Calculated properties

a-InGaZnO (In:Ga:Zn = 3:1:2), In atom (bonded to 6 O at 2.13 to 2.49 Å), undefected host, quenched structure no. 3 | r2SCAN meta-GGA (remark: such values missed their lab check, which had only other elements; a learned potential made the glass) | C_Q(¹¹⁵In) 203 MHz | EFG asymmetry parameter η 0.87
amorphous In-Ga oxide (In:Ga = 1:1), In atom (bonded to 5 O at 2.10 to 2.29 Å), defect-free, quenched sample 3 | r2SCAN meta-GGA (remark: such values missed their lab check, which had only other elements; a learned potential made the glass) | C_Q(¹¹⁵In) 404 MHz | EFG asymmetry parameter η 0.20
amorphous indium gallium oxide with an atomic In:Ga ratio of 3:1, In atom (bonded to 5 O at 2.08 to 2.29 Å), undefected host, quenched structure no. 1 | r2SCAN with semicore states (remark: such values missed their lab check, which had only other elements; a learned potential made the glass) | C_Q(¹¹⁵In) -154 MHz
amorphous InGaZnO4 of low density (5.53 g/cm³), In atom (with a share of the trapped electrons; neighbours O at 2.06, 2.11 and 2.14 Å; nearest metal In at 2.87 Å; 2.76 Å from the defect) at an O vacancy (charge 0; the missing O was bonded to 3 In and 1 Ga; nearest metals In at 2.2 Å, Ga at 2.2 Å, In at 2.4 Å, In at 2.8 Å and In at 3.0 Å) | r2SCAN meta-GGA (remark: such values missed their lab check, which had only other elements; a learned potential made the glass) | C_Q(¹¹⁵In) -232 MHz | EFG asymmetry parameter η 0.56
a-InGaZnO (In:Ga:Zn = 1:3:6), In atom (bonded to 5 O; 2.55 Å from the defect) at an O vacancy holding two H (charge +2; as one H on metal and a hydroxyl; the missing O was bonded to 1 In, 1 Ga and 1 Zn; nearest metals Ga at 2.1 Å, Zn at 2.5 Å, In at 2.7 Å, Zn at 3.3 Å and Ga at 3.5 Å) | HSE06 on r2SCAN geometries (remark: such values missed their lab check, which had only other elements; a learned potential made the glass) | C_Q(¹¹⁵In) 247 MHz
a-InGaZnO (In:Ga:Zn = 4:2:3), In atom (bonded to 5 O; 2.64 Å from the defect) at interstitial H (charge -1; as a hydroxyl; nearest metals Zn at 2.6 Å, In at 2.6 Å, In at 2.7 Å, Ga at 2.8 Å and Ga at 3.1 Å) | HSE06 on r2SCAN geometries (remark: such values missed their lab check, which had only other elements; a learned potential made the glass; it may ionize in a larger cell; metals trap two of the electrons, and in HSE06 such forms are almost never as stable as charge +1) | C_Q(¹¹⁵In) 205 MHz
a-InGaZnO (In:Ga:Zn = 1:3:2), In atom (bonded to 5 O; 3.97 Å from the defect) at an O vacancy (charge +2; the missing O was bonded to 2 In, 1 Ga and 1 Zn; nearest metals Ga at 2.1 Å, In at 2.3 Å, Zn at 2.5 Å, In at 2.7 Å and Ga at 3.6 Å) | r2SCAN meta-GGA (remark: such values missed their lab check, which had only other elements; a learned potential made the glass; includes a lasting rearrangement of the glass) | C_Q(¹¹⁵In) -153 MHz | EFG asymmetry parameter η 0.46
a-InGaZnO (In:Ga:Zn = 2:2:1), In atom (bonded to 5 O at 2.07 to 2.28 Å), undefected host, quenched structure no. 2 | r2SCAN with semicore states (remark: such values missed their lab check, which had only other elements; a learned potential made the glass; the sign means little, as η is near 1) | C_Q(¹¹⁵In) 264 MHz
a-InGaZnO (In:Ga:Zn = 3:1:1), In atom (bonded to 5 O; 3.94 Å from the defect) at an O vacancy holding one H (charge +1; as H on metal; the missing O was bonded to 2 In and 1 Ga; nearest metals Ga at 1.6 Å, In at 2.2 Å, In at 2.6 Å, In at 3.2 Å and In at 3.6 Å) | r2SCAN meta-GGA (remark: such values missed their lab check, which had only other elements; a learned potential made the glass) | C_Q(¹¹⁵In) 230 MHz | EFG asymmetry parameter η 0.50
a-InGaZnO (In:Ga:Zn = 4:1:1), In atom (bonded to 5 O; 2.59 Å from the defect) at interstitial H (charge -1; as a hydroxyl; nearest metals Ga at 2.4 Å, In at 2.6 Å, In at 2.7 Å, In at 2.8 Å and In at 3.2 Å) | LAK on r2SCAN geometries (remark: such values missed their lab check, which had only other elements; a learned potential made the glass; metals trap two of the electrons, and in HSE06 such forms are almost never as stable as charge +1; includes a lasting rearrangement of the glass) | C_Q(¹¹⁵In) 280 MHz
a-InGaZnO (In:Ga:Zn = 2:1:1), In atom (bonded to 6 O at 2.14 to 2.28 Å), undefected host, quenched structure no. 2 | LAK on r2SCAN geometries (remark: such values missed their lab check, which had only other elements; a learned potential made the glass) | C_Q(¹¹⁵In) 122 MHz
a-InGaZnO (In:Ga:Zn = 2:3:1), In atom (bonded to 6 O; 2.81 Å from the defect) at interstitial H (charge +1; as a hydroxyl; nearest metals Ga at 2.6 Å, In at 2.6 Å, Ga at 2.7 Å, In at 2.8 Å and In at 3.0 Å) | r2SCAN meta-GGA (remark: such values missed their lab check, which had only other elements; a learned potential made the glass) | C_Q(¹¹⁵In) 345 MHz | EFG asymmetry parameter η 0.78
a-InGaZnO (In:Ga:Zn = 5:1:3), In atom (bonded to 5 O at 2.09 to 2.27 Å), undefected host, quenched structure no. 1 | r2SCAN with semicore states (remark: such values missed their lab check, which had only other elements; a learned potential made the glass; the sign means little, as η is near 1) | C_Q(¹¹⁵In) 256 MHz
amorphous indium zinc oxide with an atomic In:Zn ratio of 1:3, In atom (bonded to 6 O; 2.59 Å from the defect) at an O vacancy (charge +2; the missing O was bonded to 3 In and 1 Zn; nearest metals In at 2.0 Å, In at 2.2 Å, In at 2.6 Å, Zn at 2.8 Å and Zn at 2.9 Å) | HSE06 on r2SCAN geometries (remark: such values missed their lab check, which had only other elements; a learned potential made the glass; includes a lasting rearrangement of the glass; the sign means little, as η is near 1) | C_Q(¹¹⁵In) 140 MHz
non-crystalline In2O3, In atom (bonded to 6 O at 2.10 to 2.30 Å) (the higher in coupling of 2 such), undefected host, quenched structure no. 1 | LAK on r2SCAN geometries (remark: such values missed their lab check, which had only other elements; a learned potential made the glass) | C_Q(¹¹⁵In) 178 MHz
amorphous indium zinc oxide with an atomic In:Zn ratio of 2:1, In atom (neighbours O at 2.05, 2.08, 2.16, 2.19 and 2.21 Å; nearest metal In at 3.04 Å; 2.76 Å from the defect) at an O vacancy (charge +2; the missing O was bonded to 3 In; nearest metals In at 2.2 Å, In at 2.2 Å, In at 2.8 Å, In at 3.3 Å and In at 3.6 Å) | HSE06 on r2SCAN geometries (remark: such values missed their lab check, which had only other elements; a learned potential made the glass; includes a lasting rearrangement of the glass) | C_Q(¹¹⁵In) 178 MHz | EFG asymmetry parameter η 0.36
a-InGaZnO (In:Ga:Zn = 10:1:1), In atom (with a share of the trapped electrons; neighbours O at 2.15, 2.17, 2.24 and 2.28 Å; nearest metal In at 3.05 Å; 2.03 Å from the defect) at an O vacancy (charge 0; the missing O was bonded to 4 In; nearest metals In at 2.0 Å, In at 2.0 Å, In at 2.5 Å, In at 3.0 Å and Zn at 3.4 Å) | HSE06 on r2SCAN geometries (remark: such values missed their lab check, which had only other elements; a learned potential made the glass; it may ionize in a larger cell) | C_Q(¹¹⁵In) -165 MHz | EFG asymmetry parameter η 0.53
a-InGaZnO (In:Ga:Zn = 2:1:2), In atom (bonded to 5 O and 1 H; to 6 O without the defect; 2.22 Å from the defect) at an O vacancy holding one H (charge -1; as H on metal; the missing O was bonded to 1 In, 1 Ga and 1 Zn; nearest metals Ga at 1.9 Å, Zn at 1.9 Å, In at 2.2 Å, In at 3.5 Å and Ga at 3.5 Å) | HSE06 on r2SCAN geometries (remark: such values missed their lab check, which had only other elements; a learned potential made the glass; it may ionize in a larger cell; metals trap two of the electrons, and in HSE06 such forms are almost never as stable as charge +1) | C_Q(¹¹⁵In) -269 MHz
amorphous indium zinc oxide with an atomic In:Zn ratio of 1:2, In atom (neighbours O at 2.03, 2.15, 2.23 and 2.23 Å; H at 1.79 Å; nearest metal Zn at 2.87 Å; 1.79 Å from the defect) at an O vacancy holding one H (charge -1; as H on metal; the missing O was bonded to 4 In; nearest metals In at 1.9 Å, In at 2.2 Å, In at 2.3 Å, In at 2.7 Å and Zn at 2.9 Å) | HSE06 on r2SCAN geometries (remark: such values missed their lab check, which had only other elements; a learned potential made the glass; it may ionize in a larger cell; metals trap two of the electrons, and in HSE06 such forms are almost never as stable as charge +1) | C_Q(¹¹⁵In) -339 MHz | EFG asymmetry parameter η 0.73
amorphous In-Ga-Zn oxide (In:Ga:Zn = 5:1:6), In atom (with a share of the trapped electrons; neighbours O at 2.20, 2.23 and 2.25 Å; nearest metal Zn at 2.72 Å; 1.54 Å from the defect) at an O vacancy (charge 0; the missing O was bonded to 3 In and 1 Zn; nearest metals In at 1.5 Å, Zn at 1.8 Å, In at 2.3 Å, In at 2.9 Å and Zn at 3.3 Å) | HSE06 on r2SCAN geometries (remark: such values missed their lab check, which had only other elements; a learned potential made the glass; the sign means little, as η is near 1) | C_Q(¹¹⁵In) 226 MHz | EFG asymmetry parameter η 0.95
a-InGaZnO (In:Ga:Zn = 2:1:3), In atom (bonded to 6 O; 3.31 Å from the defect) at an O vacancy holding one H (charge +1; as H on metal; the missing O was bonded to 2 In and 1 Zn; nearest metals Zn at 1.8 Å, In at 2.0 Å, In at 2.3 Å, In at 3.3 Å and Zn at 3.5 Å) | r2SCAN meta-GGA (remark: such values missed their lab check, which had only other elements; a learned potential made the glass) | C_Q(¹¹⁵In) -211 MHz | EFG asymmetry parameter η 0.76